Calculations on a slab model of the (110) surface of CuTa2W (ca. 9 Å thick, outermost copper exchanged for silver) with HSE06 yield a calculated band gap of 0.00 eV.
Calculations on Cd at a substitutional site in Mo (1-in-32 replacement) with PBEsol (remark: doubtful) yield a density of states within about 0.4 eV of the Fermi energy of 0.622 states/eV per atom.
With HSE12, we obtain for Y2Pd2In (space group P4/mbm) a density of states within about 0.4 eV of the Fermi energy of 0.380 states/eV per atom.
With HSE06, we obtain for Pt substituting for Ga in wurtzite AsGa (space group P63mc, #186) (2.78% Pt-doped) (remark: doubtful) a calculated largest gap near EF of 0.496 eV, a total spin moment per cell of 0.500 μ_B and a largest local spin magnetic moment μ_spin of 0.103 μ_B. In the lab, undoped AsGa (F-43m) shows a band gap of 1.42 eV (300 K).
Calculations on a slab model of the (10-10) surface of GaSc3 (ca. 11 Å thick, outermost scandium exchanged for iron) with HSE06 yield an E_vac − EF of 3.96 eV.
Calculations on a L12 Ni3Si(311) slab (4.2 Å thick film) with LDA yield a density of states within about 0.2 eV of the Fermi energy of 1.001 states/eV per atom.
Calculations on Cu2NiPd (space group R-3m, #166) with EAM (force field) yield an elastic stiffness c44 of 35.74 GPa, a Voigt-Reuss-Hill Poisson ratio ν_VRH of 0.360, a speed of sound (longitudinal, polycrystalline) of 4.443 km s⁻¹, a polycrystalline transverse sound velocity of 2.077 km s⁻¹ and a Debye temperature from elastic constants of 299.3 K.
With r²SCAN, we obtain for the (11-20) surface of NiAs-type TiSe (space group P63/mmc) (8.4 Å film) an E_vac − EF of 3.82 eV.
Calculations on a neutral Lu vacancy defect (next to 2 S and 4 Se) in ordered LuSe0.75S0.25 (space group Pm-3m, #221) (cell size N_atoms = 32) with r²SCAN yield a density of states within about 0.4 eV of the Fermi energy of 0.405 states/eV per atom.
With r²SCAN, we obtain for AgGaSSe (space group I212121) a lattice parameter a of 5.766 angstrom, a lattice parameter b of 5.987 angstrom and a lattice constant c of 10.70 angstrom.
With r²SCAN, we obtain for Sn substituting for C in CMnO3 (space group P2/c, #13) (1-in-6 replacement) (remark: not the ground state) a total spin moment per cell of 30 μ_B and a largest local spin magnetic moment μ_spin of 4.362 μ_B.
With HISS, we obtain for an AgBiIn(100) slab (space group Immm, #71) (8.3 Å thick film) (remark: doubtful) an E_vac − EF of 4.20 eV.
Calculations on W substituting for Mo (14-fold site) in Mo3Cr (space group P4/mmm) (1 in 24) with OFR2 (remark: doubtful: it includes the strain energy of another functional's geometry) yield a substitution energy of -0.03 eV.
With PBEsol+DMFT, we obtain for the (11-20) surface of TiTaCN (space group R3m) (4.6 Å film) a largest local d moment surviving at long times in the paramagnet of 0.144 μ_B, a highest instantaneous on-site magnetic moment of the d electrons of 1.530 μ_B and a quasiparticle mass renormalisation of 1.105.
Calculations on a N5Ti6(110) slab (space group C2/m, #12) (12.8 Å thick film) with HSE06 yield a density of states within about 0.2 eV of the Fermi energy of 0.364 states/eV per atom.
Calculations on a CaPb2Te3(010) slab (space group Immm, #71) (9.6 Å thick film) with PBEsol yield a surface energy σ of 0.30 J m⁻².
With PBEsol, we obtain for N substituting for O in Ba2MoO6Ti (space group I4/mmm, #139) (1-in-18 replacement) a substitution energy of 2.95 eV.
Calculations on ScAuGa (space group P-62m) with HSE06 yield an elastic stiffness c33 of 147.0 GPa, an elastic stiffness c44 of 80.72 GPa and a Voigt-Reuss-Hill Poisson ratio ν_VRH of 0.254.
With HSE06, we obtain for a (10-10) film of Ti2Rh3Cu (about 7 Å thick ({211} on the underlying cubic axes), with Au for the outermost Cu) a density of states within about 0.2 eV of the Fermi energy of 0.547 states/eV per atom.
Calculations on Cu substituting for Ag (8-fold site) in Ag4SrZn (space group P-6m2, #187) (1-in-24 replacement) with PBEsol yield a density of states within about 0.4 eV of the Fermi energy of 0.403 states/eV per atom.
With r²SCAN, we obtain for a neutral F vacancy in RhF3 (space group Fd-3m) (32-atom cell) a mean outward relaxation of the nearest neighbours around the defect of -0.040 angstrom and a maximum host-atom displacement Δr_max of 0.062 angstrom.
Calculations on CTi4 (space group R-3m, #166) with r²SCAN yield a calculated band gap of 0.00 eV.
Calculations on a neutral Si-on-Sn antisite defect (site 2 of 2) in Si5Sn (space group P3m1, #156) (cell size N_atoms = 36) with r²SCAN yield a mean outward relaxation of the nearest neighbours around the defect of -0.182 angstrom and a maximum host-atom displacement Δr_max of 0.183 angstrom.
Calculations on the (100) surface of RuB (space group Immm) (5.8 Å film) with MACE-MPA-0 (machine-learned potential) yield a surface energy σ of 2.53 J m⁻².
With HSEsol, we obtain for Al substituting for Be in SrBeF4 (space group P21/c) (1 in 8) a calculated largest gap near EF of 6.361 eV, a calculated electronic gap between occupied and empty levels of 2.414 eV, a total spin moment per cell of 1 μ_B and a largest local spin magnetic moment μ_spin of 0.089 μ_B.
With PBEsol, we obtain for the (11-20) surface of Co6PdNi (space group P3m1) (5.0 Å film) a surface energy σ of 2.62 J m⁻².
With HSE06, we obtain for an Al2FeMn(110) slab (space group Fm-3m, #225) (8.2 Å thick film) a density of states within about 0.2 eV of the Fermi energy of 0.280 states/eV per atom, a spin polarization near the Fermi level of -12.90 % and a largest local spin magnetic moment μ_spin of 3.754 μ_B.
With HSE06, we obtain for the (001) surface of V4Pd5 (space group I4/mmm) (5.5 Å film) a calculated band gap of 0.00 eV.
Calculations on Ra substituting for Ba in Ba2Nb5O9 (space group P4/mmm, #123) (1-in-4 replacement) with PBEsol yield a substitution energy of 0.45 eV.
Calculations on a neutral Al-on-Nb antisite defect in AlCuNbNi (space group F-43m, #216) (cell size N_atoms = 32) with LDA yield a density of states within about 0.4 eV of the Fermi energy of 0.482 states/eV per atom.
With PBEsol, we obtain for Al substituting for Si (next to 2 Ag and 1 Si) in Ag2Si4Y3 (space group C2/m, #12) (1-in-12 replacement) a density of states within about 0.4 eV of the Fermi energy of 0.409 states/eV per atom.
Calculations on Ga substituting for Cr in Cr3Ge (space group Pm-3n) (1 in 24) with r²SCAN yield a density of states within about 0.4 eV of the Fermi energy of 0.737 states/eV per atom.